[PET-MAD-S 1.6 (machine-learned potential)] rhombohedral CdTe2Zn in R3m, rhombohedral, (11-20) surface plane, 6.6 Å thin film: surface energy γ = 0.32 J/m2
[GGA-PBE] tetragonal lanthanum aluminum oxide (LaAlO3) in I4/mcm, tetragonal, (100) surface plane, 5.4 Å thin film: surface energy γ = 1.04 J/m2
[MACE-MPA-0+D3(BJ) (machine-learned potential)] trigonal Al2AsSb in P3m1, trigonal, (11-20) surface plane, 10.4 Å thin film: surface energy γ = 0.69 J/m2
[BLYP] monoclinic AgCu2Ni in P21/m, monoclinic, (010) surface plane, 7.9 Å thin film (remark: doubtful: it includes the strain energy of another functional's geometry): surface energy γ = 0.63 J/m2